Simulation summary

1. substitutional C on an O site with added H near the amorphous Al2O3/amorphous InGaZnO4 interface, depth in a-InGaZnO4 = 2.8 Å, relative to interface 1: DFT-r2SCAN (remark: one site in one model; includes a wider rearrangement of the stack; an unsure charge correction; the passivant doesn't stay bonded at the defect; its depth differs with its charge; not checked against measurements) E_bind (> 0 if bound) relative to interstitial H 4.7 Å into amorphous InGaZnO4, E_F at VBM (a-InGaZnO4) -0.57 eV, H binding energy relative to interstitial H 4.7 Å into a-InGaZnO4, positive if bound, E_F at midgap of a-InGaZnO4 -0.57 eV, energy to release H to an interstitial site 4.7 Å into amorphous InGaZnO4, Fermi level at the CBM of amorphous InGaZnO4 -0.57 eV